Calculated properties

Q: What does r2SCAN+rVV10 give for the (001) surface of Bi₂ClO₄Pr (P4/mmm) (alt. termination) (remark: may be polar)?
A: The surface energy is 1.13 J/m².

Q: What does DFT-r2SCAN give for the (100) surface of ScAuSi (F-43m)?
A: The surface energy is 1.37 J/m².